Calculations on a Ga atom (bonded to 3 N at 2.17 to 2.27 Å; 0.0 Å from the defect's centre; 0.2 Å into the Al0.25Ga0.75N from the interface at the metal face (0001) of Al0.25Ga0.75N) at a Ga dangling bond (backed by three N) (charge -1; 0.2 Å into the Al0.25Ga0.75N from the interface at the metal face (0001) of Al0.25Ga0.75N) in a stack of SiO2 on the polar faces of Al0.25Ga0.75N with HSE06 hybrid DFT (remark: one small model of the interface) yield a ground-state intrinsic atomic orbital (IAO) charge on the gallium atom of 0.35 e.
Calculations on a Ga atom (bonded to 4 N at 1.92 to 2.10 Å; 4.6 Å from the defect's centre; 1.5 Å into the GaN from the interface at the Ga face (0001) of GaN) at a Ga vacancy (charge -3; 6.1 Å into the GaN from the interface at the Ga face (0001) of GaN) in a stack of (0001) GaN capped with Al2O3 with HSE06 hybrid DFT (remark: one small model of the interface; the glass has partly ordered) yield a ground-state intrinsic atomic orbital (IAO) charge on the gallium atom of 0.91 e.
With HSE06 hybrid DFT, we obtain for a Ga atom (bonded to 1 H at 1.57 Å and 3 O at 1.88 to 1.93 Å; bonded to the added H; 0.2 Å into the β-Ga2O3 from the interface) at interstitial H (charge -1; 1.1 Å into the amorphous Al2O3 from the interface) in a stack of Al2O3 (amorphous) on Ga2O3(-201) (β phase) (remark: one small model of the interface; the glass has partly ordered) a ground-state intrinsic atomic orbital (IAO) charge on the gallium atom of 0.95 e.
Calculations on a Ga atom (bonded to 4 O at 1.81 to 1.89 Å; 2.4 Å from the defect's centre; 0.4 Å into the amorphous InGa3Zn2O8 from the interface) at an O vacancy (charge +2; 0.2 Å into the amorphous InGa3Zn2O8 from the interface) in a stack of amorphous Al2O3 on amorphous InGa3Zn2O8 with HSE06 hybrid DFT (remark: one small model of the interface; includes a wider rearrangement of the stack) yield a ground-state intrinsic atomic orbital (IAO) charge on the gallium atom of 1.12 e.